Simulation summary

PBEsol gives the (100) surface of Cr5Co in Cmmm (4.0 Å film) (remark: doubtful) a density of states within about 0.2 eV of the Fermi energy of 1.302 states/eV per atom, a spin polarization near EF of 16.66 % and a largest atomic spin magnetic moment of 1.509 Bohr magnetons.

LDA gives PdAl3 (100) in Pnma (6.7 Å thick film) a density of states within about 0.2 eV of the Fermi energy of 0.197 states/eV per atom.

N12 predicts that Ag5Cu2 in C2/m has a density of states within about 0.2 eV of the Fermi energy of 0.262 states/eV per atom.

N12 gives YbIr in Pm-3m (remark: doubtful) a density of states within about 0.2 eV of the Fermi energy of 0.432 states/eV per atom.